DFT results

Ba16Sc7TiMo8O48 (Fmm2) by r²SCAN+U → shear modulus 93 GPa, Young's modulus 233 GPa
Cu₃Hf₃N (Fd3̄m), (3 1 1) surface plane by DFT (r2SCAN) → surface energy 2.18 J/m2
GdK₃Br₃Cl₃ (P2₁) by r²SCAN+U, at the ground state's structure → estimated depth of Ce³⁺'s 5d level below the conduction band 1.04 eV
Pb₃Ti₁₃ (Pmm2) by DFT (r2SCAN) → density 6.98 g/cm³, energy above competing phases 31 meV/atom, cohesive energy 4.42 eV/atom, states at Fermi level 0.77 per eV per atom
Sc₂MnNiO₆ (P2₁/c) by r²SCAN+U+rVV10 (remark: the magnetic order is undecided) → largest atomic moment 2.65 μB, magnetisation 0.60 T, lead of parallel spins over the best other order 0.0 meV per magnetic atom
GaPt₃La₂Si₄ (P4̄m2), (2 0 1) surface plane by DFT (r2SCAN) → surface energy 1.36 J/m2
Sr16NbV7O32 (P4/mmm) by r²SCAN+U → density 5.19 g/cm³, energy above competing phases -1 meV/atom
SnZn₁₂Mg₃S₁₆ (I4̄3m) by DFT (r2SCAN) → energy of formation -1.02 eV/atom
HfTl₂Te₃ (P2₁/m) by DFT (r2SCAN) → shear modulus 15 GPa, Young's modulus 37 GPa
CaTiSb2 (R-3m) by r²SCAN+rVV10 → net moment 0.00 μB/atom
Ag₈PtB₇C₃₂N₃₂ (Cm) by PBE0 → net moment 0.01 μB/atom
ZrAgCsTe₃ (P2₁/m) by hybrid DFT (HSE06) → theoretical least direct gap 0.76 eV, theoretical band gap with spin-orbit coupling 0.52 eV